Calculations on the (121) orthorhombic V5AlC2 surface (Immm) with r2SCAN yield a surface energy per unit area of 2.66 J/m^2. Calculations on monoclinic Sc3Ti2N4 (C2/m) with r2SCAN yield a calculated E_gap of 0.00 eV. With r2SCAN+rVV10, we obtain for trigonal Ba3Bi2MgO9 (P-3m1) a compression modulus of 121 GPa. With the study of doping limits (r2SCAN+rVV10, against HSE06's band edges), we obtain for tetragonal Ga2Te5 (I4/m) a depth of the n-type pinning level below the bottom of the conduction band of 0.294 eV and a p-type Fermi level limit above Ev of 0.11 eV. Calculations on monoclinic Sc2AuGe (P2_1/m) with r2SCAN yield a heat of formation of -0.86 eV/atom. Calculations on the (100) cubic MgMo2O4 surface (Fd-3m) with r2SCAN+U yield a surface energy per unit area of 1.68 J/m^2. With r2SCAN+rVV10, we obtain for triclinic Ag2HgSnTeSe3 (P1) a compression modulus of 27 GPa. Calculations on half-Heusler LiInGe (F-43m) with RPA on RPBE's orbitals, for r2SCAN+rVV10's lowest face yield a surface energy in the random phase approximation of 0.81 J/m^2. Calculations on orthorhombic Zr3RuO (Cmcm) with LDA yield a heat of formation of -1.47 eV/atom. With r2SCAN, we obtain for monoclinic Sc2FeC2 (C2/m) a cell volume per atom of 13.4 Å³/atom. Calculations on monoclinic ZnZrNb2O8 (C2/c) with r2SCAN yield a Wulff-averaged surface energy of 0.95 J/m^2, a fractional area of the dominant set of symmetry-equivalent faces on the Wulff polyhedron of 32 %, a flatness of the equilibrium crystal shape of 1.6, an elongation of the Wulff shape of 1.361, an equilibrium crystal shape (ECS) sphericity Ψ of 0.87 and a formation energy of a 5 nm nanoparticle of -2.826 eV/atom. With r2SCAN, we obtain for orthorhombic Ho2NiSi3 (Fmmm) an elastic shear modulus of 81 GPa and a Young's modulus of elasticity of 198 GPa.